Compound  Method  Remark  d_min(adatom–Al) at the lowest-energy adsorption site [Å]  Vertical adatom height in the most favourable adsorption site, referenced to the clean surface's outermost atom [Å]  Hirshfeld spin moment (absolute value) of the adsorbed atom at its global-minimum adsorption site [Bohr magnetons]
a single W adatom on Al(111)  r²SCAN+rVV10  functionals disagree on its spin  2.45  1.68  1.76